Calculated properties

Within DFT (r2SCAN), calcite-type titanium(III) borate (remark: the magnetic order is undecided) is found to have a magnetic moment of 0.20 μB/atom.
ZnInAlTe4 (P2/m, no. 10) was studied in r2SCAN+rVV10, where its bulk modulus equals 31 GPa.
manganese gallium oxide (Imma, no. 74) was studied in DFT (r2SCAN), where its magnetic moment equals 0.00 μB/atom.
In experiments on Sr3(PO4)2 (R-3m), the density is 4.53 g/cm³ (trigonal). α-Sr3(PO4)2 (R-3m) was studied in DFT (r2SCAN), where its density equals 4.52 g/cm³, its energy above competing phases equals -48 meV/atom and its cohesive energy equals 5.84 eV/atom.